First-principles data

Methoxo(methyl)bis(methylcyclopentadienyl)hafnium adsorbed on a-HfO<sub>2</sub> with 6.7 F/nm² (lateral cell area: 1.19 nm²) was studied in r2SCAN+rVV10 (remark: one patch of a glass that a learned potential made; the slab has a lower form), where its shortest distance from the molecule's O to the surface's Hf equals 2.28 Å, its elongation of the molecule's most stretched Hf-O bond on adsorption equals 8 % and its net Bader charge of the adsorbed molecule equals 0.10 e.